Simulation summary

## O-modified W(110) (3.5 O nm⁻² added to the bare surface), recoil ejection of W from the surface, outward normal recoil of W (10 W-W, 1 W-O surface bonds, depth 1.15 Å below the top atom), cell area 0.85 nm², 0 K
RPBE on r2SCAN geometries results
remark: the same calculation in r2SCAN missed its lab check on differences between elements' cohesive energies; the free atom's calculated spin isn't the real one's
ΔE for removal of neutral W to infinity (all atoms frozen): 9.77 eV